Compound  Theory  Nearest-neighbor Cu distance at the lowest-energy site [Å]  Height above the topmost atom of the clean surface at the most stable adsorption site [Å]  Bader partial charge at the energetically preferred site [e]  Adatom local spin magnetic moment, magnitude, by Hirshfeld analysis at the energetically most favorable site [μB]
Rh/Cu(110) (single adatom)  r²SCAN+rVV10  2.43  1.18  -0.33  0.00